Relaxed structures from a DFT study of CCHCHCCCHCHC adsorbed on Ir(100)

They can include metastable forms and reference structures, such as a clean host or a free molecule. Learned potentials proposed many of the starting structures, and made any amorphous part.

A slab (C8H4Ir80), relaxed in rev-vdW-DF2 with the first 48 atoms held:
92
Lattice="10.9144 0 0 0 10.9144 0 0 0 25" pbc="T T F"
Ir 0 0 6
Ir 2.729 0 6
Ir 5.457 0 6
Ir 8.186 0 6
Ir 0 2.729 6
Ir 2.729 2.729 6
Ir 5.457 2.729 6
Ir 8.186 2.729 6
Ir 0 5.457 6
Ir 2.729 5.457 6
Ir 5.457 5.457 6
Ir 8.186 5.457 6
Ir 0 8.186 6
Ir 2.729 8.186 6
Ir 5.457 8.186 6
Ir 8.186 8.186 6
Ir 1.364 1.364 7.929
Ir 4.093 1.364 7.929
Ir 6.822 1.364 7.929
Ir 9.55 1.364 7.929
Ir 1.364 4.093 7.929
Ir 4.093 4.093 7.929
Ir 6.822 4.093 7.929
Ir 9.55 4.093 7.929
Ir 1.364 6.822 7.929
Ir 4.093 6.822 7.929
Ir 6.822 6.822 7.929
Ir 9.55 6.822 7.929
Ir 1.364 9.55 7.929
Ir 4.093 9.55 7.929
Ir 6.822 9.55 7.929
Ir 9.55 9.55 7.929
Ir 0 0 9.859
Ir 2.729 0 9.859
Ir 5.457 0 9.859
Ir 8.186 0 9.859
Ir 0 2.729 9.859
Ir 2.729 2.729 9.859
Ir 5.457 2.729 9.859
Ir 8.186 2.729 9.859
Ir 0 5.457 9.859
Ir 2.729 5.457 9.859
Ir 5.457 5.457 9.859
Ir 8.186 5.457 9.859
Ir 0 8.186 9.859
Ir 2.729 8.186 9.859
Ir 5.457 8.186 9.859
Ir 8.186 8.186 9.859
Ir 1.356 1.367 11.824
Ir 4.087 1.369 11.823
Ir 6.82 1.39 11.822
Ir 9.552 1.362 11.818
Ir 1.39 4.078 11.775
Ir 4.103 4.091 11.808
Ir 6.837 4.126 11.834
Ir 9.561 4.102 11.82
Ir 1.368 6.817 11.801
Ir 4.079 6.827 11.81
Ir 6.814 6.838 11.818
Ir 9.551 6.824 11.809
Ir 1.351 9.539 11.815
Ir 9.546 9.537 11.805
Ir 4.068 9.555 11.81
Ir 6.801 9.56 11.801
Ir 5.44 0.008 13.631
Ir 2.724 2.729 13.635
Ir 5.464 2.741 13.638
Ir 2.747 5.447 13.626
Ir 5.45 5.468 13.639
Ir 2.689 8.181 13.642
Ir 5.396 8.199 13.628
Ir 2.715 10.909 13.636
Ir 8.161 0 13.657
Ir 0.03 2.717 13.75
Ir 0.092 5.391 13.68
Ir 8.181 5.511 13.726
Ir 8.012 8.236 13.731
Ir 0.006 10.853 13.683
Ir 8.163 2.734 13.76
Ir 10.857 8.12 13.908
C 10.108 6.501 14.928
C 9.552 2.314 15.045
C 9.459 8.937 15.191
C 9.524 10.383 15.21
C 8.936 6.628 15.722
C 8.549 8.031 15.849
C 9.57 1.657 16.316
C 9.552 0.291 16.403
H 8.62 5.87 16.445
H 7.791 8.366 16.562
H 9.607 2.279 17.215
H 9.58 10.72 17.385

A slab (C8H4Ir80), relaxed in rev-vdW-DF2 with the first 48 atoms held:
92
Lattice="10.9144 0 0 0 10.9144 0 0 0 25" pbc="T T F"
Ir 0 0 6
Ir 2.729 0 6
Ir 5.457 0 6
Ir 8.186 0 6
Ir 0 2.729 6
Ir 2.729 2.729 6
Ir 5.457 2.729 6
Ir 8.186 2.729 6
Ir 0 5.457 6
Ir 2.729 5.457 6
Ir 5.457 5.457 6
Ir 8.186 5.457 6
Ir 0 8.186 6
Ir 2.729 8.186 6
Ir 5.457 8.186 6
Ir 8.186 8.186 6
Ir 1.364 1.364 7.929
Ir 4.093 1.364 7.929
Ir 6.822 1.364 7.929
Ir 9.55 1.364 7.929
Ir 1.364 4.093 7.929
Ir 4.093 4.093 7.929
Ir 6.822 4.093 7.929
Ir 9.55 4.093 7.929
Ir 1.364 6.822 7.929
Ir 4.093 6.822 7.929
Ir 6.822 6.822 7.929
Ir 9.55 6.822 7.929
Ir 1.364 9.55 7.929
Ir 4.093 9.55 7.929
Ir 6.822 9.55 7.929
Ir 9.55 9.55 7.929
Ir 0 0 9.859
Ir 2.729 0 9.859
Ir 5.457 0 9.859
Ir 8.186 0 9.859
Ir 0 2.729 9.859
Ir 2.729 2.729 9.859
Ir 5.457 2.729 9.859
Ir 8.186 2.729 9.859
Ir 0 5.457 9.859
Ir 2.729 5.457 9.859
Ir 5.457 5.457 9.859
Ir 8.186 5.457 9.859
Ir 0 8.186 9.859
Ir 2.729 8.186 9.859
Ir 5.457 8.186 9.859
Ir 8.186 8.186 9.859
Ir 1.339 1.361 11.81
Ir 4.06 1.363 11.818
Ir 6.763 1.369 11.8
Ir 9.533 1.367 11.802
Ir 1.364 4.093 11.803
Ir 4.088 4.103 11.809
Ir 6.822 4.093 11.798
Ir 9.556 4.083 11.81
Ir 1.39 6.825 11.81
Ir 4.11 6.819 11.801
Ir 6.88 6.817 11.799
Ir 9.583 6.822 11.818
Ir 4.084 9.548 11.811
Ir 1.364 9.55 11.82
Ir 6.822 9.55 11.816
Ir 9.558 9.553 11.811
Ir 5.438 2.74 13.633
Ir 8.161 2.744 13.621
Ir 10.896 2.7 13.64
Ir 2.707 2.777 13.629
Ir 0.022 5.41 13.629
Ir 5.482 5.442 13.621
Ir 8.204 5.445 13.633
Ir 2.748 5.486 13.64
Ir 5.381 0.008 13.728
Ir 8.068 0.098 13.691
Ir 2.639 0.164 13.731
Ir 0.089 8.022 13.731
Ir 5.575 8.088 13.69
Ir 8.261 8.176 13.727
Ir 2.874 8.228 13.916
Ir 10.769 10.873 13.917
C 4.496 9.028 14.922
C 9.147 10.074 14.924
C 0.648 9.506 15.207
C 2.081 9.595 15.207
C 9.287 8.895 15.709
C 4.357 10.204 15.71
C 10.702 8.547 15.845
C 2.942 10.552 15.846
H 8.54 8.576 16.442
H 5.104 10.521 16.444
H 2.583 0.369 16.574
H 0.148 7.816 16.572

A slab (C8H4Ir80), relaxed in rev-vdW-DF2 with the first 48 atoms held:
92
Lattice="10.9144 0 0 0 10.9144 0 0 0 25" pbc="T T F"
Ir 0 0 6
Ir 2.729 0 6
Ir 5.457 0 6
Ir 8.186 0 6
Ir 0 2.729 6
Ir 2.729 2.729 6
Ir 5.457 2.729 6
Ir 8.186 2.729 6
Ir 0 5.457 6
Ir 2.729 5.457 6
Ir 5.457 5.457 6
Ir 8.186 5.457 6
Ir 0 8.186 6
Ir 2.729 8.186 6
Ir 5.457 8.186 6
Ir 8.186 8.186 6
Ir 1.364 1.364 7.929
Ir 4.093 1.364 7.929
Ir 6.822 1.364 7.929
Ir 9.55 1.364 7.929
Ir 1.364 4.093 7.929
Ir 4.093 4.093 7.929
Ir 6.822 4.093 7.929
Ir 9.55 4.093 7.929
Ir 1.364 6.822 7.929
Ir 4.093 6.822 7.929
Ir 6.822 6.822 7.929
Ir 9.55 6.822 7.929
Ir 1.364 9.55 7.929
Ir 4.093 9.55 7.929
Ir 6.822 9.55 7.929
Ir 9.55 9.55 7.929
Ir 0 0 9.859
Ir 2.729 0 9.859
Ir 5.457 0 9.859
Ir 8.186 0 9.859
Ir 0 2.729 9.859
Ir 2.729 2.729 9.859
Ir 5.457 2.729 9.859
Ir 8.186 2.729 9.859
Ir 0 5.457 9.859
Ir 2.729 5.457 9.859
Ir 5.457 5.457 9.859
Ir 8.186 5.457 9.859
Ir 0 8.186 9.859
Ir 2.729 8.186 9.859
Ir 5.457 8.186 9.859
Ir 8.186 8.186 9.859
Ir 1.363 1.363 11.807
Ir 4.095 1.365 11.807
Ir 6.829 1.375 11.813
Ir 9.543 1.354 11.813
Ir 1.373 4.102 11.78
Ir 4.088 4.09 11.823
Ir 6.816 4.092 11.82
Ir 9.547 4.083 11.801
Ir 1.366 6.83 11.831
Ir 4.092 6.813 11.831
Ir 6.818 6.819 11.82
Ir 9.554 6.824 11.82
Ir 4.084 9.541 11.78
Ir 1.369 9.552 11.823
Ir 6.825 9.56 11.801
Ir 9.556 9.551 11.82
Ir 0.002 0.008 13.635
Ir 8.18 0 13.635
Ir 5.456 2.721 13.635
Ir 8.191 2.728 13.635
Ir 5.464 5.447 13.638
Ir 8.185 5.453 13.631
Ir 8.187 8.19 13.631
Ir 10.908 8.196 13.638
Ir 2.743 0.008 13.686
Ir 0.018 2.742 13.68
Ir 2.714 2.721 13.686
Ir 10.879 5.441 13.661
Ir 5.493 8.202 13.661
Ir 5.44 10.901 13.68
Ir 2.67 5.44 13.803
Ir 2.788 8.203 13.804
C 1.363 3.974 14.76
C 4.095 9.67 14.76
C 2.545 6.155 15.683
C 2.917 7.486 15.683
C 1.321 4.195 16.189
C 4.141 9.446 16.189
C 1.945 5.325 16.665
C 3.521 8.313 16.664
H 0.764 3.509 16.832
H 4.697 10.132 16.833
H 1.9 5.625 17.716
H 3.571 8.011 17.714

A slab (C8H4Ir80), relaxed in rev-vdW-DF2 with the first 48 atoms held:
92
Lattice="10.9144 0 0 0 10.9144 0 0 0 25" pbc="T T F"
Ir 0 0 6
Ir 2.729 0 6
Ir 5.457 0 6
Ir 8.186 0 6
Ir 0 2.729 6
Ir 2.729 2.729 6
Ir 5.457 2.729 6
Ir 8.186 2.729 6
Ir 0 5.457 6
Ir 2.729 5.457 6
Ir 5.457 5.457 6
Ir 8.186 5.457 6
Ir 0 8.186 6
Ir 2.729 8.186 6
Ir 5.457 8.186 6
Ir 8.186 8.186 6
Ir 1.364 1.364 7.929
Ir 4.093 1.364 7.929
Ir 6.822 1.364 7.929
Ir 9.55 1.364 7.929
Ir 1.364 4.093 7.929
Ir 4.093 4.093 7.929
Ir 6.822 4.093 7.929
Ir 9.55 4.093 7.929
Ir 1.364 6.822 7.929
Ir 4.093 6.822 7.929
Ir 6.822 6.822 7.929
Ir 9.55 6.822 7.929
Ir 1.364 9.55 7.929
Ir 4.093 9.55 7.929
Ir 6.822 9.55 7.929
Ir 9.55 9.55 7.929
Ir 0 0 9.859
Ir 2.729 0 9.859
Ir 5.457 0 9.859
Ir 8.186 0 9.859
Ir 0 2.729 9.859
Ir 2.729 2.729 9.859
Ir 5.457 2.729 9.859
Ir 8.186 2.729 9.859
Ir 0 5.457 9.859
Ir 2.729 5.457 9.859
Ir 5.457 5.457 9.859
Ir 8.186 5.457 9.859
Ir 0 8.186 9.859
Ir 2.729 8.186 9.859
Ir 5.457 8.186 9.859
Ir 8.186 8.186 9.859
Ir 1.352 1.355 11.812
Ir 4.079 1.363 11.812
Ir 6.774 1.374 11.807
Ir 9.543 1.371 11.797
Ir 1.365 4.08 11.799
Ir 4.096 4.1 11.805
Ir 6.819 4.099 11.807
Ir 9.552 4.079 11.808
Ir 1.382 6.813 11.798
Ir 4.12 6.825 11.816
Ir 6.853 6.84 11.829
Ir 9.566 6.813 11.811
Ir 4.101 9.547 11.828
Ir 1.37 9.554 11.816
Ir 6.827 9.56 11.831
Ir 9.559 9.551 11.811
Ir 8.173 2.746 13.625
Ir 10.907 2.694 13.64
Ir 2.718 2.76 13.628
Ir 5.442 2.757 13.636
Ir 0.011 5.399 13.625
Ir 2.732 5.448 13.627
Ir 8.198 5.449 13.635
Ir 5.471 5.457 13.635
Ir 2.684 0.127 13.718
Ir 8.134 0.085 13.683
Ir 0.054 8.011 13.721
Ir 2.745 8.112 13.698
Ir 8.259 8.175 13.725
Ir 5.449 0.097 13.781
Ir 5.475 8.098 13.774
Ir 10.856 10.863 13.907
C 9.246 10.101 14.928
C 5.219 9.436 15.039
C 2.232 9.459 15.134
C 0.774 9.463 15.173
C 9.386 8.927 15.717
C 10.794 8.547 15.836
C 3.054 10.432 15.8
C 4.521 10.375 15.812
H 8.635 8.597 16.441
H 2.59 0.188 16.531
H 0.225 7.794 16.549
H 5.035 0.009 16.608

A slab (C8H4Ir80), relaxed in rev-vdW-DF2 with the first 48 atoms held:
92
Lattice="10.9144 0 0 0 10.9144 0 0 0 25" pbc="T T F"
Ir 0 0 6
Ir 2.729 0 6
Ir 5.457 0 6
Ir 8.186 0 6
Ir 0 2.729 6
Ir 2.729 2.729 6
Ir 5.457 2.729 6
Ir 8.186 2.729 6
Ir 0 5.457 6
Ir 2.729 5.457 6
Ir 5.457 5.457 6
Ir 8.186 5.457 6
Ir 0 8.186 6
Ir 2.729 8.186 6
Ir 5.457 8.186 6
Ir 8.186 8.186 6
Ir 1.364 1.364 7.929
Ir 4.093 1.364 7.929
Ir 6.822 1.364 7.929
Ir 9.55 1.364 7.929
Ir 1.364 4.093 7.929
Ir 4.093 4.093 7.929
Ir 6.822 4.093 7.929
Ir 9.55 4.093 7.929
Ir 1.364 6.822 7.929
Ir 4.093 6.822 7.929
Ir 6.822 6.822 7.929
Ir 9.55 6.822 7.929
Ir 1.364 9.55 7.929
Ir 4.093 9.55 7.929
Ir 6.822 9.55 7.929
Ir 9.55 9.55 7.929
Ir 0 0 9.859
Ir 2.729 0 9.859
Ir 5.457 0 9.859
Ir 8.186 0 9.859
Ir 0 2.729 9.859
Ir 2.729 2.729 9.859
Ir 5.457 2.729 9.859
Ir 8.186 2.729 9.859
Ir 0 5.457 9.859
Ir 2.729 5.457 9.859
Ir 5.457 5.457 9.859
Ir 8.186 5.457 9.859
Ir 0 8.186 9.859
Ir 2.729 8.186 9.859
Ir 5.457 8.186 9.859
Ir 8.186 8.186 9.859
Ir 1.355 1.372 11.832
Ir 4.088 1.365 11.826
Ir 6.823 1.378 11.823
Ir 9.552 1.363 11.821
Ir 1.377 4.093 11.796
Ir 4.09 4.087 11.805
Ir 6.817 4.096 11.793
Ir 9.561 4.101 11.816
Ir 1.372 6.816 11.813
Ir 4.092 6.827 11.814
Ir 6.82 6.826 11.815
Ir 9.545 6.815 11.834
Ir 1.36 9.547 11.813
Ir 9.553 9.534 11.8
Ir 4.087 9.553 11.813
Ir 6.814 9.556 11.8
Ir 2.722 2.733 13.638
Ir 5.463 2.74 13.634
Ir 2.756 5.449 13.633
Ir 8.144 5.447 13.636
Ir 5.458 5.459 13.629
Ir 2.729 8.188 13.635
Ir 5.456 8.188 13.633
Ir 2.726 10.911 13.637
Ir 5.452 10.913 13.633
Ir 0.02 2.739 13.749
Ir 0.026 5.426 13.724
Ir 8.151 8.206 13.694
Ir 0.002 10.866 13.684
Ir 8.174 10.891 13.665
Ir 8.157 2.739 13.754
Ir -0.001 8.187 13.856
C 9.539 2.308 15.038
C 10.742 6.678 15.15
C 9.507 8.901 15.247
C 9.503 10.353 15.218
C 9.565 1.647 16.305
C 9.554 0.281 16.398
C 10.068 6.87 16.383
C 9.37 8.054 16.417
H 9.615 2.271 17.203
H 10.012 6.097 17.152
H 8.697 8.328 17.235
H 9.607 10.726 17.386
